Q: What does PBEsol give for the full-Heusler Co2MnGa (110) surface (t_film = 8.0 Å)?
A: The density of states within about 0.2 eV of the Fermi energy is 0.997 states/eV per atom, the electron spin polarization in an energy window around EF is 10.58 % and the highest spin moment of any atom is 3.017 μB.

Q: What does PBEsol give for the tetragonal CsMn2P2 (101) surface (space group I4/mmm) (t_film = 10.9 Å)?
A: The density of states within about 0.2 eV of the Fermi energy is 0.607 states/eV per atom, the electron spin polarization in an energy window around EF is -40.10 % and the highest spin moment of any atom is 2.923 μB.

Q: What does LDA give for the (110) surface of B2 CoFe (space group Pm-3m) (5.9 Å film)?
A: The density of states within about 0.2 eV of the Fermi energy is 0.789 states/eV per atom, the electron spin polarization in an energy window around EF is -55.73 % and the highest spin moment of any atom is 2.814 μB.

Q: What does PBE give for a thin film exposing the (101) face of CaFe2P2 (~7 Å thick, outermost P replaced by As)?
A: The density of states within about 0.2 eV of the Fermi energy is 0.808 states/eV per atom, the electron spin polarization in an energy window around EF is -34.68 % and the highest spin moment of any atom is 1.887 μB.

Task: estimate the PBE result for monoclinic Ni3In2Sb2 (space group C2/m).
Answer: density of states within about 0.2 eV of the Fermi energy 0.492 states/eV per atom

Task: estimate the r²SCAN result for the orthorhombic TiW7 (010) surface (space group Cmmm) (t_film = 4.5 Å) (remark: doubtful).
Answer: density of states within about 0.2 eV of the Fermi energy 1.236 states/eV per atom

Task: estimate the PBE result for the orthorhombic HfTi4N5 (001) surface (space group Immm) (t_film = 7.6 Å).
Answer: density of states within about 0.2 eV of the Fermi energy 0.530 states/eV per atom

Q: What does PBE give for the (110) surface of Co2FeAl (space group Fm-3m) (8.0 Å film)?
A: The density of states within about 0.2 eV of the Fermi energy is 0.700 states/eV per atom, the electron spin polarization in an energy window around EF is -21.50 % and the highest spin moment of any atom is 2.719 μB.

Q: What does PBEsol give for cubic BeFeCoSi (space group F-43m)?
A: The density of states within about 0.2 eV of the Fermi energy is 0.567 states/eV per atom, the mean Fermi speed is 3.701 10⁵ m/s, the G_VRH is 151.4 GPa, the VRH Young's modulus is 378.0 GPa, the C11 is 417.0 GPa and the C12 is 166.8 GPa.

Q: What does LDA give for a two-dimensional (2D) nanosheet of 3R-niobium diselenide (1-layer slab) (remark: doubtful: the k-mesh, or the interpolation on it, may be too coarse)?
A: The density of states within about 0.2 eV of the Fermi energy is 0.888 states/eV per atom.

Q: What does r2SCAN+rVV10 give for the NiAs-type chromium antimonide (10-10) surface (t_film = 13.7 Å)?
A: The density of states within about 0.2 eV of the Fermi energy is 0.394 states/eV per atom, the electron spin polarization in an energy window around EF is 67.61 % and the highest spin moment of any atom is 3.417 μB.

Task: estimate the r2SCAN+D3(BJ) result for a (110)-oriented surface of cubic lanthanum hexaboride (LaB6) (space group Pm-3m) (t_film = 11.7 Å).
Answer: density of states within about 0.2 eV of the Fermi energy 0.197 states/eV per atom

Q: What does PBE give for 3R-Nb2CS2?
A: The density of states within about 0.2 eV of the Fermi energy is 0.293 states/eV per atom.

Task: estimate the MS2 result for Ba2P (space group R-3m).
Answer: density of states within about 0.2 eV of the Fermi energy 0.526 states/eV per atom and mean Fermi speed 3.476 10⁵ m/s

Q: What does PBEsol give for the fluorite-type purple plague (110) surface (t_film = 10.7 Å) (remark: doubtful)?
A: The density of states within about 0.2 eV of the Fermi energy is 0.344 states/eV per atom.

Task: estimate the LDA result for MgCuO2 (space group I41/amd).
Answer: density of states within about 0.2 eV of the Fermi energy 0.417 states/eV per atom

Task: estimate the PBEsol result for TiPdSi2 (space group P21/m).
Answer: density of states within about 0.2 eV of the Fermi energy 0.359 states/eV per atom

Task: estimate the PBE result for the tetragonal LaAuAl3 (100) surface (space group I4mm) (t_film = 6.5 Å).
Answer: density of states within about 0.2 eV of the Fermi energy 0.599 states/eV per atom

Q: What does rev-vdW-DF2 give for the (11-20) surface of MoP (space group P-6m2) (9.7 Å film)?
A: The density of states within about 0.2 eV of the Fermi energy is 0.910 states/eV per atom.

Q: What does PBEsol give for a thin film exposing the (001) face of TiRuSi (thickness ≈ 7 Å, indices referred to the ordered cell, Pt substituted for the outermost Si)?
A: The density of states within about 0.2 eV of the Fermi energy is 0.764 states/eV per atom.

Task: estimate the PBE result for the (001) surface of Cd (space group Fm-3m) (11.3 Å film) (remark: doubtful).
Answer: density of states within about 0.2 eV of the Fermi energy 0.444 states/eV per atom

Q: What does PBE give for the tetragonal Sr2HfRuO6 (100) surface (space group I4/m) (t_film = 11.4 Å)?
A: The density of states within about 0.2 eV of the Fermi energy is 0.211 states/eV per atom and the electron spin polarization in an energy window around EF is -99.58 %.

Task: estimate the LDA result for rhombohedral Ge2SiC (space group R3m).
Answer: density of states within about 0.2 eV of the Fermi energy 0.141 states/eV per atom and mean Fermi speed 4.048 10⁵ m/s

Q: What does r²SCAN give for a two-dimensional (2D) nanosheet of trigonal hafnium ditelluride (HfTe2) (space group P-3m1) (thickness of 3 layers)?
A: The density of states within about 0.2 eV of the Fermi energy is 0.220 states/eV per atom.

Task: estimate the LDA result for a (010)-oriented surface of orthorhombic lithium cuprate (Li2CuO2) (space group Immm) (t_film = 5.4 Å).
Answer: density of states within about 0.2 eV of the Fermi energy 0.190 states/eV per atom, electron spin polarization in an energy window around EF 3.45 % and highest spin moment of any atom 0.510 μB

Task: estimate the PBEsol result for the hexagonal CoAg (11-20) surface (space group P-6m2) (t_film = 8.0 Å).
Answer: density of states within about 0.2 eV of the Fermi energy 1.085 states/eV per atom, electron spin polarization in an energy window around EF -66.79 % and highest spin moment of any atom 1.829 μB

Q: What does PBE give for the (100) surface of IrCo4 (space group C2/m) (7.3 Å film)?
A: The density of states within about 0.2 eV of the Fermi energy is 1.363 states/eV per atom, the electron spin polarization in an energy window around EF is -50.87 % and the highest spin moment of any atom is 1.868 μB.

Q: What does PBE+rVV10L give for a two-dimensional (2D) nanosheet of trigonal zirconium ditelluride (ZrTe2) (space group P-3m1) (thickness of 2 layers)?
A: The density of states within about 0.2 eV of the Fermi energy is 0.323 states/eV per atom.

Task: estimate the RPBE result for the monoclinic Pt2GeSi (010) surface (space group P21/m) (t_film = 5.5 Å).
Answer: density of states within about 0.2 eV of the Fermi energy 0.472 states/eV per atom

Task: estimate the PBEsol result for a (10-10) film of WMoGe2 (about 8 Å thick).
Answer: density of states within about 0.2 eV of the Fermi energy 0.719 states/eV per atom

Task: estimate the LDA result for WMoN2 (space group Imm2).
Answer: density of states within about 0.2 eV of the Fermi energy 0.521 states/eV per atom and mean Fermi speed 5.883 10⁵ m/s

Task: estimate the PBEsol result for OsO2 (space group P42/mnm).
Answer: density of states within about 0.2 eV of the Fermi energy 0.483 states/eV per atom